DFT results

At the r²SCAN level, Ca2RuCuO6 (space group R3) (on the lattice of Ca2RuAgO6) (remark: doubtful) shows a calculated band gap of 0.25 eV.
According to GGA-PBEsol, FLiPbTe (space group P4/nmm) has a formation energy per atom of -1.32 eV atom⁻¹.
At the HSE level, the zirconium copper nitride Zr3CuN (space group Cmcm) shows a density of states N(E) averaged over approximately EF ± 0.2 eV of 0.509 states/eV per atom.
According to PET-OMat-S (machine-learned potential), NbMoF6 (space group P4/mmm) has a G_VRH of 27.19 GPa, a Hill-averaged Young's modulus of 73.70 GPa, a C11 of 124.7 GPa, a C12 of 112.1 GPa, a C13 of 15.62 GPa and a C33 of 228.3 GPa.
At the HSE level, the lutetium iron silicide LuFeSi (space group P4/nmm) shows a C33 of 152.1 GPa, a C44 of 56.10 GPa, a Poisson's ratio (Hill) of 0.228, a polycrystalline longitudinal sound velocity of 5.005 km s⁻¹, a polycrystalline transverse sound velocity of 2.972 km s⁻¹ and a Debye temperature from elastic wave velocities of 384.1 K.
At the PET-OMat-S (machine-learned potential) level, the tantalum iron arsenide TaFeAs (space group P-62m) shows a bulk modulus B0 of 202 GPa.
At the HSE level, C14H24CoN2O15As4 (space group C2/c) (in the C14H24CoN2O15P4 lattice) (remark: doubtful: the run may have ended in a false, metastable or unconverged electronic or spin state) shows a calculated band gap of 3.38 eV.
At the PET-OMat-S (machine-learned potential) level, B5NP2Sb2 (space group R3m) shows a mean atomic volume of 13.3 Å³/atom.